- Tb4P3S (I4/mmm): r2SCAN+rVV10 E_form -2.07 eV per atom
- MgZn7Hf8F48 (R-3): PBE0 E_form -3.49 eV per atom
- Ca2CoMoO6 (C2/m): r2SCAN+U E_form -2.48 eV per atom
- Ca7CrTa32O88 (C2): r2SCAN E_form -3.18 eV per atom